First-principles data

Within DFT-HSE06, ordered Mg₀.₂₅Zn₀.₂₅Cd₀.₅O in Pmmm (remark: doubtful: it includes the strain energy of another functional's geometry) is found to have an energy of mixing from MgCd3O4 and MgZn3O4 in the Pmmm structure of 89.38 meV/atom.
The neutral hydrogen interstitial (Hᵢ) in Al₃PO₇ in R3m (33-atom supercell, referenced to the pure elements) was studied in DFT-r2SCAN, where its formation energy equals 4.84 eV.
Within r2SCAN+D3(BJ), germanium on the antimony site (GeSb) (site 3 of 3) in Sb₂Se in P-3m1 (substituted fraction x = 1/24) is found to have a lattice constant a of 4.149 Å, a lattice constant c of 17.21 Å, a mean distance from the doped site to its 3 nearest neighbours of 2.719 Å and a change in volume per atom of -1.212 %.
Tl₂MnSiSe₄ in I-42m was studied in DFT-r2SCAN (remark: not the ground state), where its volume equals 26.8 Å³/atom.
Within DFT-PBEsol, cadmium on the gold site (CdAu) in TiAu₄ in C2/m (substituted fraction x = 1/24) (remark: doubtful: the average over energy may be far from the value at the Fermi level itself, and can even change the other way) is found to have a density of states within about 0.4 eV of the Fermi level of 0.768 states/eV per atom.
TaCu₂Al in P4mm was studied in DFT-r2SCAN, where its density of states within about 0.4 eV of the Fermi level equals 0.360 states/eV per atom.
Within DFT (LDA), a (100)-oriented slab of ScHfSn (approximately 8 Å in thickness, {110}-oriented with respect to the parent tetragonal axes) is found to have a work function of 3.99 eV.
Within PBE0, arsenic on the oxygen site (AsO) (site 4 of 4) in SrGa₄O₇ in C2/c (substituted fraction x = 1/14) is found to have a computed widest gap near the Fermi level of 2.203 eV, a computed gap between filled and empty levels of 2.203 eV, a net spin moment of the cell of 1 μB and a largest spin moment on one atom of 0.362 μB.